Compound & Space group & System & Functional & Volume per atom [Å^3/atom] \\
\hline
Pb4STe3 & C2/m, #12 & +1.5% uniaxial strain parallel to [010] & r²SCAN & 32.8 \\
HfZrAu2Al2 intermetallic & Amm2, #38 & - & HSE & 18.4 \\